Calculated properties

| Crystal | Symmetry | System | Functional | Result |
|---|---|---|---|---|
| rhombohedral InGa4P3Bi2 | No. 160 | - | MACE-MPA-0 (machine-learned potential) | volume 26.5 Å³ per atom |
| trigonal ReMoTiS6 | No. 156 | under an applied pressure of 1 GPa | r²SCAN+rVV10 | lattice constant a 3.238 Å; lattice constant c 17.62 Å; density 5.422 g/cm³; mean distance to the nearest neighbour 2.400 Å; shortest distance from Ti to its first shell of neighbours 2.397 Å; longest distance from Ti to its first shell of neighbours 2.414 Å |